Calculated properties

We ran TASK on CsReCl6 (space group R-3m) (at 2 GPa) and found that its DOS within ~0.2 eV of EF is 0.536 states/eV per atom, its spin polarization P close to the Fermi level is 100 % and its max. atomic spin moment ms is 1.918 μB.
We ran DFT (PBEsol) on Sc4ZrS (space group C2/c, monoclinic) and found that its enthalpy of formation is -0.6 eV atom⁻¹.
We ran DFT-LDA on Na3VTe4 (space group R3m, rhombohedral) (4.5 GPa) and found that its average volume per atom is 24 Å³ per atom.
We ran HSE06 hybrid DFT on CsAgO2 (space group Pmmm, orthorhombic) and found that its enthalpy of formation is -0.4 eV atom⁻¹.